First-principles data

According to DFT-r2SCAN, WMo₂O₆ (P4₂/mnm) has a ⟨μ_spin(Mo)⟩ including induced moments of 2.65 μB.

According to DFT-r2SCAN, V2NiAl (P4/mmm) (remark: With all its spins parallel, the crystal lies 40 meV per spin above this order in r2SCAN, which is far less than in the model. So its spins don't follow the model, and none of these values can be relied on) has a ⟨μ_spin(V)⟩ including induced moments of 1.36 μB.

According to DFT-r2SCAN, Gd₂GeB₂O₈ (Pbcn) has a ⟨μ_spin(Gd)⟩ including induced moments of 7 μB.

According to DFT-r2SCAN, AgPdAsO₆ (P3̄1c) has a ⟨μ_spin(Ag)⟩ including induced moments of 1.7 μB.

At the r²SCAN+U level, Pb2EuI6 (R-3m) shows a ⟨μ_spin(Eu)⟩ including induced moments of 6.96 μB.

At the DFT-r2SCAN level, Ca₂NbWO₆ (P2₁/c) shows a ⟨μ_spin(W)⟩ including induced moments of 2.77 μB.

According to DFT-r2SCAN, KGd(CO₃)₂ (C2/c) has a ⟨μ_spin(Gd)⟩ including induced moments of 7 μB.

According to DFT-r2SCAN, Sc₃Co₂In₃ (Immm) has a ⟨μ_spin(Co)⟩ including induced moments of 1.16 μB.

At the DFT-r2SCAN level, BiRuO₄ (P2₁/c) shows a ⟨μ_spin(Ru)⟩ including induced moments of 2.44 μB.

At the r²SCAN+rVV10 level, KCrP2Se5S2 (C2) shows a ⟨μ_spin(Cr)⟩ including induced moments of 3 μB.

According to DFT-r2SCAN, Y2BiRuO8 (Cmmm) has a ⟨μ_spin(Ru)⟩ including induced moments of 1 μB.

At the DFT-r2SCAN level, LaMnFeP₂ (I4̄m2) shows a ⟨μ_spin(Mn)⟩ including induced moments of 3.38 μB and a ⟨μ_spin(Fe)⟩ including induced moments of 2.28 μB.

According to r²SCAN+U, CaFe₃Ti₄O₁₂ (Im3̄) has a ⟨μ_spin(Fe)⟩ including induced moments of 4 μB.

According to DFT-r2SCAN, CoGa₂Se₄ (I4̄) has a ⟨μ_spin(Co)⟩ including induced moments of 3 μB.

According to DFT-r2SCAN, KOsF₆ (R3̄) has a ⟨μ_spin(Os)⟩ including induced moments of 3 μB.

At the r²SCAN+U level, SrCa₂CoF₈ (P2/m) shows a ⟨μ_spin(Co)⟩ including induced moments of 3 μB.

According to DFT-r2SCAN, La2Mn2C2N (C2/m) has a ⟨μ_spin(Mn)⟩ including induced moments of 2.47 μB.

According to r²SCAN+rVV10, C7H7MnN7O (Cc) has a ⟨μ_spin(Mn)⟩ including induced moments of 5 μB.

At the r²SCAN+U level, Li4MnRhO6 (C2) shows a ⟨μ_spin(Mn)⟩ including induced moments of 3 μB and a ⟨μ_spin(Rh)⟩ including induced moments of 1 μB.

At the DFT-r2SCAN level, tetragonal LiMnO2 (I41/amd) shows a ⟨μ_spin(Mn)⟩ including induced moments of 3.93 μB.

At the DFT-r2SCAN level, MgFeVO₄ (P4₁) shows a ⟨μ_spin(Fe)⟩ including induced moments of 4.76 μB and a ⟨μ_spin(V)⟩ including induced moments of 1.78 μB.

At the DFT-r2SCAN level, HfAu₂ (I4/mmm) shows a ⟨μ_spin(Hf)⟩ including induced moments of 0.16 μB.

According to r²SCAN+U+rVV10, MgCoCl₄ (P2/m) has a ⟨μ_spin(Co)⟩ including induced moments of 3 μB.

According to r²SCAN+U+rVV10, Rb₂LiVBr₆ (C2/m) has a ⟨μ_spin(V)⟩ including induced moments of 2 μB.

According to DFT-r2SCAN, Ca₃Ni₂V₃O₁₂ (I4̄2d) has a ⟨μ_spin(Ni)⟩ including induced moments of 1.84 μB.

At the r²SCAN+U level, Cu₂NiAsO₆ (C2/c) shows a ⟨μ_spin(Cu)⟩ including induced moments of 1 μB and a ⟨μ_spin(Ni)⟩ including induced moments of 1 μB.

At the r²SCAN+U+rVV10 level, Fr₂LiMoI₆ (Fm3̄m) shows a ⟨μ_spin(Mo)⟩ including induced moments of 3 μB.

According to DFT-r2SCAN, La₂Fe₂Ge₂C (C2/m) has a ⟨μ_spin(Fe)⟩ including induced moments of 2.06 μB.

At the DFT-r2SCAN level, Ta₅Mn₄Rh (P4/mmm) shows a ⟨μ_spin(Rh)⟩ including induced moments of 0.76 μB.

At the DFT-r2SCAN level, Ba3Fe2IrO9 (P-3m1) shows a ⟨μ_spin(Fe)⟩ including induced moments of 4.63 μB and a ⟨μ_spin(Ir)⟩ including induced moments of 3.04 μB.

At the DFT-r2SCAN level, Co2NiZnC (P4/mmm) (remark: With all its spins parallel, the crystal lies 30 meV per spin above this order in r2SCAN, which is far more than in the model. So its spins don't follow the model, and none of these values can be relied on) shows a ⟨μ_spin(Co)⟩ including induced moments of 1.48 μB.

According to r²SCAN+U, SrNiF₄ (I4/mcm) has a ⟨μ_spin(Ni)⟩ including induced moments of 2 μB.